Calculated properties

compound  symmetry  method  net magnetization [μB/atom]
CsGa4O(OH)3F8  #1  DFT-r2SCAN  0.00